Simulation summary

Formula; Symmetry; Case; Method; Remark; Result
rutile TiO2; -; Cu substituting for Ti, charge 0, spin 3/2, about C1 symmetry, nucleus: Ti with 6 O at 1.81 to 2.14 Å, 3.06 Å from the atom with the most spin; DD-PBE0 on HSE06 geometries; "not checked against measurements; a lower, rearranged state exists; the sign means little, as η is near 1"; quadrupole coupling eQVzz/h of ⁴⁷Ti -22.5 MHz
HfZrO4; Pc, #7; Ti substituting for Hf, polar orthorhombic phase, Hf and Zr in alternate (001) planes, charge -1, spin 1/2, about C1 symmetry, nucleus: Ti with 7 O at 2.03 to 2.42 Å, part of the defect and with the most spin; DD-PBE0 on HSE06 geometries; not checked against measurements; quadrupole coupling eQVzz/h of ⁴⁷Ti 60.1 MHz
monoclinic HfO2; -; Ti substituting for Hf, charge -2, spin 1, about C1 symmetry, nucleus: Ti with 7 O at 2.14 to 2.34 Å, part of the defect and with the most spin; DD-PBE0 on HSE06 geometries; not checked against measurements; quadrupole coupling eQVzz/h of ⁴⁷Ti -20.5 MHz
diamond cubic Si; Fd-3m; Ti on Si's site, charge -1, spin 1/2, about D2d symmetry, nucleus: Ti with 4 Si at 2.50 Å, part of the defect and with the most spin; DD-PBE0 on HSE06 geometries; "not checked against measurements; sensitive to the k-mesh"; quadrupole coupling eQVzz/h of ⁴⁷Ti 14.9 MHz
β-Si3N4; -; defect pair of Ti substituting for Si and H in an interstitial position, charge -2, spin 1/2, about Cs symmetry, nucleus: Ti with 1 H at 1.78 Å and 4 N at 1.93 to 2.07 Å, part of the defect and with the most spin; r2SCAN on HSE06 geometries; not checked against measurements; quadrupole coupling eQVzz/h of ⁴⁷Ti -48.3 MHz
4H-SiC; -; Ti substituting for Si, 4H polytype, charge -1, spin 1/2, on the quasi-cubic site of Si, about C1 symmetry, nucleus: Ti with 4 C at 2.02 to 2.12 Å, part of the defect and with the most spin; DFT-HSE06; "not checked against measurements; not fully relaxed; sensitive to the k-mesh"; "quadrupole coupling eQVzz/h of ⁴⁷Ti 32.1 MHz; field-gradient asymmetry η 0.68"